Formula	Space group	Case	Functional	Remark	Result
Ag₂Au₃In	C2, monoclinic	-	SevenNet-l3i5 (machine-learned potential)	-	shear modulus (VRH average) 10.89 GPa; VRH Young's modulus 31.49 GPa; maximum zone-centre vibrational frequency of the computational cell 128.8 cm-1; alloy formation enthalpy from the R32 parent compounds Ag₅In and Au₅In -40.40 meV/atom; Poisson's ratio (Hill) 0.446; longitudinal wave speed cL in a polycrystal 2.869 km s⁻¹
RbAgSiF6	P312	neutral Rb interstitial, 27-atom cell	PBEsol	-	calculated largest energy gap near the Fermi level 2.745 eV; calculated energy of the lowest unoccupied state relative to the highest occupied state 0.000 eV
Fe₄CoAl₂	R3̄m, rhombohedral	Hg substituting for Al (HgAl), 1 in every 8 substituted	PBEsol+DMFT	-	max. long-lived d moment (PM state) 1.987 Bohr magnetons; maximum equal-time d-shell moment 2.418 Bohr magnetons
Hf₂RhZn	-	(110) surface slab, approx. thickness 9 Å, Au instead of the outermost Rh	PBEsol	-	work function Φ 4.50 eV
PtZn3	Pm-3m	-	vdW-DF2	-	density of states within about 0.4 eV of the Fermi energy 0.339 states/eV per atom
(112̄0)-oriented Ag₃Cu₂ surface	R3̄m, rhombohedral	11.1 Å thick film	r2SCAN	-	work function Φ 4.19 eV
TiNi5	Cmmm	-	SevenNet-0 (machine-learned potential)	-	shear modulus (VRH average) 71.34 GPa; VRH Young's modulus 192.1 GPa; Poisson's ratio (Hill) 0.346; longitudinal wave speed cL in a polycrystal 6.017 km s⁻¹; transverse wave speed cT in a polycrystalline solid 2.917 km s⁻¹; elastic Debye temperature θD 435.3 K
Na₂H₆PtO₆	P3̄, trigonal	2D sheet, 2-layer stack	vdW-DF-cx	-	calculated direct gap Eg,dir 2.787 eV
(010)-oriented ordered Sc₀.₅In₀.₅N surface	Pmc2₁, orthorhombic	18.3 Å thick film	HSE06	-	calculated energy gap 2.20 eV
YIr2P2	-	(100) film, about 8 Å thick (on the ordered crystal's own axes), with Rh for the outermost Ir	PBEsol	-	density of states within about 0.2 eV of the Fermi energy 0.482 states/eV per atom
Y₃AgCu₂	P4/mmm, tetragonal	-	MACE-MPA-0 (machine-learned potential)	-	V/N 22.4 Å3/atom
W7Ag	Cmmm	(010) surface, 11.1 Å film	HSE06	-	density of states within about 0.2 eV of the Fermi energy 0.593 states/eV per atom
La8PdSn2	C2/m	-	r2SCAN	doubtful: it relaxed to a cell whose proportions differ from the given one's by over 8%	density of states within about 0.4 eV of the Fermi energy 1.041 states/eV per atom; shear modulus (VRH average) 12.42 GPa; VRH Young's modulus 33.60 GPa; Poisson's ratio (Hill) 0.352; longitudinal wave speed cL in a polycrystal 2.846 km s⁻¹; transverse wave speed cT in a polycrystalline solid 1.359 km s⁻¹
Co4Ni2Zn2C	P4/mmm	-	PBEsol	-	magnetic moment per atom 0.43 μB/atom
(100)-oriented RuIr₂Cu₂Al₄ surface	I4̄m2, tetragonal	6.1 Å thick film	r2SCAN	-	calculated energy gap 0.00 eV
TiIrCo₄	F4̄3m, cubic	-	TM	doubtful	density of states within about 0.4 eV of the Fermi energy 1.166 states/eV per atom; electron spin polarization in an energy window around EF -55.44 %; highest spin magnetic moment among all atomic sites 1.608 Bohr magnetons